Simulation summary

RuAl [Pm-3m], (430) surface, unreconstructed, vicinal to (110), second lowest-energy edge termination in PBEsol at midway chemical potentials, whose least coordinated atom is Ru with 8 neighbours, with 0.5 fewer Al atoms per period than the crystal and its terraces would have
functional: RPBE on rescaled PBEsol geometries
remark: not checked against measurements
surface energy (chemical potentials midway between the pure elements' limits): 2.44 J/m2

clean W(110), Cl atom (bonded to 3 W of the surface; one of 2 alike) of reacted BCl3 (split into BCl (on W) and 2 × Cl (on W)), at a coverage of 0.88/nm²
functional: RPBE ΔSCF on r2SCAN+rVV10 geometries
remark: its lab check passed, but had no case like this; other products may be lower
core-level Cl 2p3/2 binding energy (from the Fermi level, calibrated to one measured line): 199.61 eV

electron-impact ion-pair formation of Pb⁺ and O⁻ from gas-phase PbO
functional: CCSD(T)//ωB97X-D3(BJ)
remark: not checked against measurements; some of this molecule's thresholds have a large triples correction
thermochemical threshold energy at 0 K: 9.79 eV

Mg/O co-substituted wurtzite Al0.67Sc0.33N (2.08% of cation sites Mg, 2.08% of anion sites O), zero stress, one Al31Sc16MgN47O SQS supercell, coherent switching path through the planar layered-hexagonal structure
functional: r2SCAN+rVV10
remark: this method missed its lab check; real films switch at far lower fields
intrinsic coercive field from the path's steepest slope (forward): 11.8 MV/cm
intrinsic coercive field from the path's steepest slope (backward): 11.6 MV/cm

gaseous SiCl3(NEt2)⁻, doublet, anion of: trichloro(diethylamino)silane
functional: ωB97X-D3(BJ)
Hirshfeld charge on the Si atom: 0.21 e
least positive Hirshfeld charge on one Cl atom: -0.32 e
most positive Hirshfeld charge on one Cl atom: -0.25 e
Hirshfeld charge on the diethylamido ligand: -0.32 e
Hirshfeld spin population on the Si atom: 0.53
lowest Hirshfeld spin population on one Cl atom: 0.05

amorphous SiO2 with 4.1 OH per nm², tris(acetylacetonato)ruthenium adsorbed on a full inhibitor layer of acetic acid (bound by AcOH + OH* → C2H3O2* + H2O; 3.4 per nm²), less one molecule per cell,, 1.45 nm² cell
functional: HSE06-D3(BJ)//r2SCAN+rVV10
remark: not checked against measurements; crowded by its periodic images; one patch of a glass that a learned potential made; the slab has a lower form
molecular adsorption energy (negative if bound): -1.19 eV

pristine AlN(10-10), surface Al atom (bonded to 3 N, and to Cl of the adsorbate; level with the adsorbate-free surface's top heavy atom) beside reacted AlMe2Cl (split into CH3AlCl (on Al and N) and CH3 (on Al)), at a coverage of 1.08/nm²
functional: HSE06 ΔSCF on r2SCAN+rVV10 geometries
remark: its lab check passed, but had no case like this; its calibration, in a metal, may not carry over; other products may be lower
core-level Al 2p3/2 binding energy (from the vacuum level of the adsorbate-free surface, calibrated to one measured line): 78.09 eV

solution-phase reaction HF + InCl2(NH2)(H2O) → NH3 + InFCl2(H2O) (solvent: water), undissociated species, c = 1 mol/L, pure H2O as implicit solvent only
functional: r2SCAN-D4/SMD//B3LYP-D4
remark: checked against only a few measurements; the continuum hydrates HF too weakly
Gibbs energy of reaction at 25 °C: 6.9 kJ/mol

H/Si(110) surface, H-covered everywhere but the reaction site, reaction AsH3(g) → AsH2* + H* (dissociative adsorption; AsH2 goes to the Si atom and H to the Ge atom) at two bonded surface atoms (bare Si and bare Ge), 1.25 nm² supercell
functional: rev-vdW-DF2//r2SCAN+rVV10
remark: not checked against measurements
adsorption energy before reaction (negative if bound): -0.65 eV
reaction energy (from the separated reactants to the product): -1.82 eV

anatase modification of TiO2, pseudomorphic (100) layer, equibiaxial strain 0%, crystal symmetry I41/amd
functional: PBEsol
remark: not checked against measurements
calculated band gap: 2.14 eV

reactant adduct of the vapor-phase abstraction step Al(CH3)3 + Cl → Al(CH2)(CH3)2 + HCl, doublet spin state
functional: ωB97X-D3(BJ)
entropy at 298 K and 1 bar relative to the separated reactants: -99.0 J/(mol K)
Al-Cl distance (additional bond between the two reactants): 2.13 Å
Al-Cl Mayer bond order (additional bond between the two reactants): 1.09
total Hirshfeld charge on the first reactant's atoms: 0.27 e
net spin population on the first reactant's atoms: 0.97

wz-Al0.75Sc0.25N:Ca,Zr with 8.33% Ca and 8.33% Zr as percentages of all cation sites, zero pressure, one Al28Sc12Zr4Ca4N48 SQS
functional: r2SCAN+rVV10
mean Born effective charge of Al (perpendicular to c): 2.65 e
mean Born effective charge of Al (along c): 2.77 e
mean Born effective charge of Zr (perpendicular to c): 3.82 e
mean Born effective charge of Zr (along c): 4.27 e
mean Born effective charge of Sc (perpendicular to c): 3.03 e
mean Born effective charge of Sc (along c): 3.32 e

C adatom on Ru(10-15) already carrying 14.8 O atoms/nm², supercell area of 1.35 nm²
functional: rev-vdW-DF2
remark: this method missed its lab check on clean surfaces; the surface itself rearranges; the layer rearranges into a higher form than its reference, and a lower one may exist; the search may have missed a lower arrangement of the layer
formation energy (against CH4(g) and H2(g)): 2.24 eV
change in adsorption energy from the clean surface (positive if weaker): 1.21 eV

gas-phase dissociative electron attachment e⁻ + Ti(NEtMe) → Ti⁻ + NEtMe
functional: B2GP-PLYP-D3(BJ)//ωB97X-D3(BJ)
remark: not checked against measurements; a ground state's spin is unsure
thermochemical threshold energy at 0 K: 2.84 eV

amorphous InGaZnO4 of low density (5.53 g/cm³), In atom (bonded to 4 O; to 5 O without the defect; 3.48 Å from the defect) at interstitial H (charge +1; as a hydroxyl; nearest metals Zn at 2.6 Å, In at 2.7 Å, In at 2.8 Å, Ga at 3.2 Å and Ga at 3.2 Å)
functional: r²SCAN
remark: not checked against measurements; a learned potential made the glass; includes a lasting rearrangement of the glass; without the cell's charged background, about 0.2 eV higher per unit of positive charge; with the core hole its sign may differ
initial-state In 1s binding-energy shift (relative to its element's mean in the defect-free film): 1.06 eV
initial-state In 1s binding-energy shift (relative to the same atom without the defect): 0.28 eV

gaseous RuMe2⁻, quartet, anion of: dimethylruthenium
functional: PBE0-D3(BJ)//ωB97X-D3(BJ)
remark: a ground state's spin is unsure
electronic energy of the doublet relative to the quartet: 0.12 eV

ordered Mg0.5Cd0.5Ag [No. 225], r2SCAN lattice parameters and atomic positions
functional: LAK
product ρλ of resistivity and mean free path (constant mean free path): 9.33 ×10⁻¹⁶ Ω m²

aqueous conversion of [CeO(H2O)6]²⁺ (pentagonal bipyramidal, singlet) to [CeO(H2O)7]²⁺ (dodecahedral, singlet), any H2O consumed or released counted as liquid water
functional: PBE0-D3(BJ)/SMD//B3LYP-D4 with no outer waters
remark: not checked against measurements
standard Gibbs energy change at 25 °C: 5.3 kJ/mol

β-Si3N4(0001) with 6.0 Cl and 6.0 NH per nm², reaction Cl* + BuSH → SBu* + HCl (BuSH = butanethiol), 1.50 nm² cell, gas at 10 Pa
functional: transition-state theory on HSE06-D3(BJ)//r2SCAN+rVV10
remark: r2SCAN+rVV10 missed its lab check on sticking probabilities
Arrhenius activation energy of the reaction from the adsorbed state (250 °C): 1.97 eV
log10 of the rate constant of the reaction from the adsorbed state in s⁻¹ (250 °C): -8.1
log10 of the reverse rate constant in s⁻¹ (250 °C): -5.2
log10 of the reaction probability per collision (250 °C): -21.5

pristine NiAl(110), W atom (bonded to 5 Cl, and to Ni of the surface) of intact adsorbed WCl5, at a coverage of 1.08/nm²
functional: r2SCAN ΔSCF on r2SCAN+rVV10 geometries
remark: not checked against measurements; about the mean of a spin-split line; less sure for a transition metal in a compound
initial-state part of the W 4f7/2 shift (relative to W bonded to 6 F in gaseous WF6, after adding the adsorbate-free surface's work function): -4.52 eV

Li adatom on freestanding 1H-MoS2 (monolayer, ε = 4% biaxial tension) with one S vacancy on each side, nearest to each other
functional: r2SCAN+rVV10
remark: not checked against measurements
barrier to pass through the sheet from where it lands: 2.57 eV

H2 on the bare Cu2O(111) surface, non-dissociative adsorption, θ = 0.81 nm⁻²
functional: rev-vdW-DF2//r2SCAN+rVV10
remark: distant slab atoms move, so it may depend on the cell's size; the surface is metastable, as it has a lower form
adsorption energy (negative if bound): -0.34 eV

otherwise hydrogen-covered germanium (110) face, band of the Ge-S stretch of SH bonded to Ge (one mode per cell) at the reacting site after the step H2S(g) → SH* + H* (at two bonded surface atoms (bare Ge and bare Ge)), 1.4 nm² surface cell
functional: rev-vdW-DF2
remark: not checked against measurements; the product may have lower forms
infrared intensity (per cell, field normal to the surface): 5.6 km/mol

aminated monoclinic HfO2(001), with 3.8 bridging NH2 and 3.8 bridging OH per nm², reaction N-H* + HfCl4 → N-HfCl3* + HCl (first ligand exchange), 1.06 nm² supercell
functional: HSE06-D3(BJ)//r2SCAN+rVV10
remark: r2SCAN+rVV10 missed its lab check on barriers; other bonds change too
activation barrier (from the adsorbed state): 1.90 eV
transition-state energy (relative to the separated reactants): -0.75 eV
reverse barrier (from the adsorbed products): 0.09 eV
overall barrier (largest rise from any state to a later one, desorption included): 2.18 eV